Calculated properties

* C₂₂H₂₄S₂ [#2]: rVV10 (remark: doubtful) conduction-band effective mass 3.55 m₀
* modified spinel magnesium orthosilicate, biaxial ε∥ = +1.2%, (001) plane: r²SCAN conduction-band effective mass 0.40 m₀
* Bi1 Li1 O2 [#11]: WC conduction-band effective mass 0.73 m₀
* Cd1 Pb3 S1 Se3 [#44], +2% strain applied along the [100] axis: rVV10 (remark: doubtful) conduction-band effective mass 0.24 m₀
* carbon dioxide [#136]: r2SCAN-L conduction-band effective mass 0.73 m₀
* C1 Ge9 [#82]: AM05 (remark: doubtful: the gap is so narrow that the bands may be inverted) conduction-band effective mass 0.02 m₀
* Mg6 Pb2 S1 Se4 Te3 [#42], biaxial ε∥ = -2%, (001) plane: r²SCAN conduction-band effective mass 0.42 m₀
* F4 Rb1 Sb1 [#5], same cell size and shape as CsSbF₄: PBEsol conduction-band effective mass 1.56 m₀
* Ba1 Cl2 Hg1 O2 Pb1 [#8]: HLE17 conduction-band effective mass 1.04 m₀
* Al5PSb4 [R3m], +1% biaxial strain in the (0001) plane: r2SCAN+rVV10 conduction-band effective mass 0.18 m₀
* Mg4SnSe2Te3 [R3m]: r²SCAN (remark: doubtful: the gap is so narrow that the bands may be inverted) conduction-band effective mass 0.24 m₀
* Cd1 Pb2 S6 Sn3 [#12]: PBEsol (remark: doubtful: the gap is so narrow that the bands may be inverted) conduction-band effective mass 0.15 m₀
* C₅H₅ClIN [#11], -2.25% strain applied along the [001] axis: rVV10 (remark: doubtful) conduction-band effective mass 2.21 m₀
* Ba1 I6 K2 Sn1 [#146], external pressure of 1 GPa: r²SCAN conduction-band effective mass 0.97 m₀
* C₃H₅AuClN [#11], external pressure of 4 GPa: rVV10 (remark: doubtful: the cell isn't fully relaxed) conduction-band effective mass 1.78 m₀
* Cu2B2SSe3 [P1]: PBEsol conduction-band effective mass 0.43 m₀
* Hf1 O3 [#63]: MS0 conduction-band effective mass 0.92 m₀
* Ba1 O7 Ti2 Zr1 [#5]: revTPSS conduction-band effective mass 2.19 m₀
* In3Al3As4P2 [Cm]: LDA conduction-band effective mass 0.08 m₀
* Al2 As3 In1 [#9]: HLE16 conduction-band effective mass 0.10 m₀
* Ca4 Hf3 O10 [#139]: mTASK conduction-band effective mass 0.55 m₀
* C6 Cl2 N2 S4 [#14], biaxial ε∥ = +1.2%, (001) plane: r2SCAN+D3(BJ) conduction-band effective mass 1.55 m₀
* H1 I2 Y1 [#194]: LDA conduction-band effective mass 0.69 m₀
* carbon disulfide [#64]: HSE06+D3 conduction-band effective mass 1.39 m₀
* N2 O1 Sc1 Ta1 [#99]: LDA conduction-band effective mass 0.28 m₀
* C8H4N2 [P21/c]: rVV10 conduction-band effective mass 2.38 m₀
* Hf2GeSiO8 [I-4], +0.5% biaxial strain in the (001) plane: SCAN conduction-band effective mass 1.40 m₀
* C14H24Pb2 [C2/m]: mTASK (remark: doubtful) conduction-band effective mass 4.57 m₀
* C₁₄H₁₈Br₂N₂Pd [#2], external pressure of 2 GPa: HSE06+D3(BJ) conduction-band effective mass 3.54 m₀
* Ag1 Sc1 Se2 [#166]: LAK conduction-band effective mass 1.07 m₀
* C7H5Br2NO2 [P-1]: rVV10 (remark: doubtful) conduction-band effective mass 5.51 m₀
* C₇H₆Cl₄N₂O₂ [#9], external pressure of 2 GPa: HSE06+D3 conduction-band effective mass 3.43 m₀